Simulation summary

## Ba₄GaTaO₈ (space group Cmmm, orthorhombic), Rb_Ba defect (site 1 of 2), 8.33% Rb
r²SCAN+D3(BJ)-ATM results
total magnetic moment per cell: 1 μB
largest local magnetic moment (spin contribution): 0.226 μB

## quadruple perovskite CaMn₃V₄O₁₂
r2SCAN meta-GGA results
a-axis length: 7.374 Å
experiment: a = 7.407 Å (cubic AA'3B4O12-type perovskite)